DFT results

Within r2SCAN, W on Al's site in Al (Fm-3m) is found to have an atomic magnetic moment of tungsten of 0 Bohr magnetons, a relaxation volume ΔV_rel of -3.5 Å³ and a shortest W-Al interatomic distance of 2.78 angstrom.
Within RPBE on rescaled PBEsol geometries, the W solute atom at the (111) surface of iridium (No. 225) (surface: vicinal (332) (unreconstructed), step: B (close-packed, triangular microfacet), terrace width: 12.5 Å, coverage: 1 W/8.1 Å of step, configuration: step-attached adatom) is found to have an atomic magnetic moment of tungsten of 0.0 Bohr magnetons.
Within RPBE on rescaled PBEsol geometries, the solute W on the (0001) surface of Ru (P63/mmc) (unreconstructed, with the B step (close-packed, with a triangular microfacet), on the vicinal (01-19) surface with terraces 10.5 Å wide on average, between A and B steps in turn, one W per 8.1 Å of step, with W in place of a top-layer Ru atom in the terrace's middle) is found to have an atomic magnetic moment of tungsten of 0.0 Bohr magnetons.